Simulation summary

formula	case	theory	remark	substitution energy [eV]
B1 PbSe	Ga_Pb defect, 1 of 16 replaced	r2SCAN	doubtful	1.30